Task: estimate the r2SCAN result for the (210) surface of Mg3SbN (space group Pm-3m).
Answer: surface energy σ 1.11 J/m^2

Task: estimate the HSE06 result for Rb15Ga(BF4)Br12Cl3 (space group R3m).
Answer: theoretical band gap 4.88 eV

Q: What does r2SCAN give for cobalt nickel telluride (Co2Ni3Te) (space group P6_3/m)?
A: The G is 59 GPa and the modulus of elasticity is 153 GPa.

Task: estimate the r2SCAN result for Ga4ZnBe3As4Te4 (space group P222_1).
Answer: heat of formation -0.44 eV/atom

Task: estimate the r2SCAN result for intermetallic RhIr2 (space group P6_3/mmc).
Answer: heat of formation 0.00 eV/atom

Task: estimate the r2SCAN result for Ni6Ge2B (space group P-62m).
Answer: net magnetic moment μ 0.00 μ_B/atom

Q: What does r2SCAN+rVV10 give for copper titanium selenide (CuTi4Se8) (space group P-3m1)?
A: The density is 5.54 g/cc, the crystal binding energy relative to isolated atoms is 4.69 eV/atom and the DOS(EF) is 0.44 per eV per atom.

Q: What does learned potential, on a structure that it relaxed and DFT didn't give for the (001) surface of MoMn7As4 (space group P4mm) (slab: large)?
A: The machine-learning force field (MLFF) adsorption energy ΔE_ads of H at a geometry relaxed only with the MLFF is -0.25 eV, the machine-learning force field (MLFF) adsorption energy ΔE_ads of N at a geometry relaxed only with the MLFF is 0.34 eV and the E_ads(H) − E_ads(N) from an MLIP (MLIP-relaxed structure, no DFT relaxation) is -0.58 eV.

Q: What does r2SCAN give for Al4InLiNa2Rb8F24 (space group P4/mmm)?
A: The density is 3.96 g/cc and the crystal binding energy relative to isolated atoms is 4.55 eV/atom.

Q: What does HSE06 with spin-orbit coupling where it matters, over all directions give for Y2Ge3O9 (space group P6_3/m) (carriers: electrons)?
A: The electron effective mass m* is 0.46 m_0.

Q: What does r2SCAN give for copper scandium gallium oxide (Cu3Sc2GaO6) (space group P6_322)?
A: The heat of formation is -2.20 eV/atom.

Q: What does r2SCAN give for intermetallic LiTa3Os4 (space group I4/mmm)?
A: The V/N is 15.2 Å^3/atom.